formula	system	method	remark	stable charge across the gap of amorphous InGaZnO4 [e]
W substituting for Ga, with H added, near the a-HfO₂/a-InGaZnO₄ interface	in the amorphous InGaZnO₄, 6.1 Å away from interface 1	HISS	one site in one model; shallow levels aren't counted; includes a wider rearrangement of the stack	4